First-principles data

HSE06+D3(BJ) predicts that YHBr2 (P63/mmc) has a wavenumber of the lowest-lying optical phonon at the Brillouin zone centre (negative if imaginary) of 22.55 cm-1.

DFT-LDA gives Cs2KAlH6 (Fm-3m) a wavenumber of the lowest-lying optical phonon at the Brillouin zone centre (negative if imaginary) of 71.95 cm-1, a mean clamped-ion dielectric constant of 3.845, a directionally averaged long-wavelength refractive index of 1.961 and a birefringence Δn (n_e − n_o) of 0.000.